PbCrO(BO3) [Pnma, orthorhombic], absolute temperature 600 K by r²SCAN+U -> grain-interior phonon thermal conductivity parallel to a at 100 nm grain size 1.7 W/m·K, lattice thermal conductivity along the b axis within a single 100 nm grain 3.4 W/m·K, phonon thermal conductivity in the c direction inside one 100 nm grain 2.3 W/m·K